Calculated properties

ScHfCo2Al4 in Amm2 / r2SCAN / computed band gap E$_{g}$: 0.00 eV
SnAu$_{2}$Ho$_{2}$ in P4$_{2}$/mnm, #136 / HSE06 (remark: 4f levels left out) / computed band gap E$_{g}$: 0.00 eV
Sn$_{2}$Pd$_{3}$Ba$_{3}$ in Pnma, #62 / r2SCAN / computed band gap E$_{g}$: 0.00 eV
SnZnP$_{2}$O$_{7}$ in P-1, #2 / HSE06 / computed band gap E$_{g}$: 5.00 eV
PaTlRb$_{2}$F$_{8}$ in I-4m2, #119 / HSE06 / computed band gap E$_{g}$: 4.89 eV
FrSbF$_{6}$ in R-3, #148 / HSE06 / computed band gap E$_{g}$: 7.60 eV
C$_{18}$H$_{9}$BO$_{3}$ in C2/c, #15 / HSE06 / computed band gap E$_{g}$: 3.45 eV
ZnAu$_{8}$Ti$_{2}$ in C2/m, #12 / r2SCAN / computed band gap E$_{g}$: 0.00 eV